Formula, Case, Method, Remark, Result
"aqueous Sn(OH)3-OSn(OH)3 + H3PO4 reaction (Sn–O cleavage, SnO2 cluster model)", "2 addl. explicit H2O, 1 M etchant, alt. path (not lowest found), ligand association at the metal first", ωB97M-V/SMD//B3LYP-D4, "this method missed its lab check; the metal has fewer neighbors than in many solids, so may react far more easily than its film; the metal may hold too few waters; ωB97M-V's barriers on metals are below measured ones; forms with a further bridge, which can be much lower, were left out", Gibbs free energy of activation ΔG‡ at 25 °C for the greatest climb from the reactants or any previously reached minimum 58.2 kJ mol⁻¹
"aqueous oxidation of the Ge-Si bond of Ge(OH)-Si at a corner of a ten-atom cage cut from silicon and capped with H, as on a (111) face, with Si elsewhere (a cluster model of SiGe) by H2O2", "1 M etchant, +3 explicit H2O, multi-step oxidation", PBE0-D3(BJ)/SMD//B3LYP-D4, this method missed its lab check, "ΔG_RC relative to isolated reactants (T = 25 °C) 16.4 kJ mol⁻¹; G_rel of the 1st TS (Si–O formation with 3-fold H transfer, 25 °C, separated reactants as reference) 68.1 kJ mol⁻¹; Gibbs energy at 25 °C of intermediate 1 (bond not yet cleaved) with respect to the infinitely separated reactants 65.6 kJ mol⁻¹; Gibbs free energy change ΔG on going from the separated reactants to the second TS (Ge–Si scission) at 25 °C 85.7 kJ mol⁻¹; G_IM2 − ΣG(isolated reactants) at 25 °C (bond-cleaved intermediate with the vacated site unoccupied) 66.0 kJ mol⁻¹; Gibbs energy of the third transition state relative to the separated reactants (Ge-O forms, O-O breaks and 2 H transfers, 25 °C) 84.0 kJ/mol"
second intermediate in the aqueous cleavage of the Si-O bond of SiF3-OSi(OH)3 (a cluster model of SiO2) by water, "6 further explicit waters, in pure water, associative path; at this point: adduct", ωB97M-V/SMD//B3LYP-D4, -, Wiberg bond index of the Si–O bond to the leaving group 0.68; IAO atomic charge at the Si centre 2.00 e; IAO atomic charge on the departing O atom -1.03 e
H-terminated Si(111) with an additional 5.2 H per nm², "recoil ejection of H from the surface, outermost H atom with 1 H-Si bond to the surface, recoil along the outward surface normal, 1.15 nm² cell, 0 K", RPBE on r²SCAN geometries, the same calculation in r2SCAN missed its lab check on differences between elements' cohesive energies, unrelaxed removal energy of neutral H (all atoms fixed) 3.69 eV